compound; space group; case; method; remark; result; experimental value
ordered CuI0.25Br0.75; P-43m, #215; -; PBEsol; -; unit cell dimension a 5.706 Å; -
ordered Rb0.5K0.5MgF3; P4/mmm, #123; point defect v_F⁰ (site 1 of 3), 30-atom cell; PBEsol; -; "average outward relaxation of the first-neighbor shell around the defect 0.005 Å; maximum atomic displacement in the host lattice 0.043 Å"; -
NbSSe; P63mc, #186; 2D form, 3 layers; LDA; -; electronic density of states at the Fermi level N(E_F) 0.974 states/eV per atom; -
ScInSb4Se8Br2; -; 2D form; r²SCAN; -; theoretical energy gap 1.4 eV; -
NbWSe4; P-6m2; P substituting for Se (next to 3 W), 6.25% P; r²SCAN+rVV10; -; average DOS within approximately ±0.4 eV of the Fermi level 0.438 states/eV per atom; -
Co3Se4; C2/m; -; PBE; -; "average DOS within approximately ±0.2 eV of the Fermi level 0.773 states/eV per atom; electron spin polarization in an energy window around E_F -10.47 %; largest single-site spin moment (m_max) 0.175 μB"; -
cotunnite-type CaH2; Pnma; (010) surface, 3.5 Å film; PBEsol; -; ionization potential (IP) 5.1 eV; -
L12-ordered Au3Ag; -; -; optB86b-vdW; -; "average DOS within approximately ±0.2 eV of the Fermi level 0.272 states/eV per atom; average Fermi velocity 10.12 10⁵ m/s"; -
rutile SnO2; P42/mnm; -; LDA; doubtful: it includes the strain energy of another functional's geometry; ΔH_f -2.1 eV per atom; formation enthalpy = -580.8 kJ/mol (cassiterite, 298 K)
β-Y2Si2O7; -; -; PBE; -; theoretical energy gap 5.0 eV; -
Ge2HfSi3N8; Pm, #6; -; PET-OMAD-S (machine-learned potential); -; ΔH_f -0.9 eV per atom; -
ordered In0.5Al0.5N; I-42d, #122; (110)-oriented surface, 4.9 Å film; HSE06; -; theoretical energy gap 1.9 eV; In0.5Al0.5N (alloy, wurtzite, P63mc): optical gap = 2.56 eV (film, sputtered on sapphire, degenerate n-type 10^20-10^21 cm-3, Burstein-Moss shifted)
GaAl2As3; Imm2, #44; (010)-oriented surface, 18.3 Å film; HSE06@PBE; -; theoretical energy gap 1.6 eV; -
ordered Hf0.2Ti0.8N; R-3m, #166; point defect O_N (site 2 of 3), 20% O; r²SCAN; -; average DOS within approximately ±0.4 eV of the Fermi level 0.427 states/eV per atom; -
alpha-NaFeO2-type SrHfN2; -; (11-20)-oriented surface, 8.2 Å film; LDA; -; electron affinity (EA) 2.4 eV; -
Sn2SSe; -; sheet; r²SCAN; doubtful; ionization potential (IP) 4.5 eV; -
TiSiC2; R3m, #160; -; PBEsol; -; low-frequency dielectric constant 20; -
MnFeNi; P3m1, #156; -; LDA; -; average DOS within approximately ±0.4 eV of the Fermi level 1.381 states/eV per atom; -
Be2TaVB2; P-6m2, #187; point defect W_V, 1 in 4; PBE; -; average DOS within approximately ±0.4 eV of the Fermi level 0.178 states/eV per atom; -
ordered Zr0.5Ti0.5N; P4/mmm, #123; point defect v_N⁰ (next to 4 Ti and 2 Zr), 32-atom cell; PBE; -; average DOS within approximately ±0.4 eV of the Fermi level 0.422 states/eV per atom; -
Cs2SnF6; P-3m1, #164; (11-20)-oriented surface, 6.3 Å film; PBE+D3(BJ); -; electron affinity (EA) 1.9 eV; -
antiperovskite Mn3AgN; Pm-3m, #221; -; PBE; -; total magnetic moment per atom 2.0 Bohr magnetons per atom; -
Hg2Zn3S5; -; (11-20) film, about 8 Å thick (on the ordered crystal's own axes), with Se for the outermost S; PBEsol; -; "average nearest-neighbor distance ⟨d_NN⟩ 2.350 Å; thickness d from the bottommost to the topmost atom 7.101 Å; nearest-neighbour separation between a substitutional atom and the host film 2.367 Å"; -
CuInSe2; R3m, #160; (11-20)-oriented surface, 6.1 Å film; r²SCAN; doubtful: it includes the strain energy of another functional's geometry; surface energy 0.4 J/m^2; -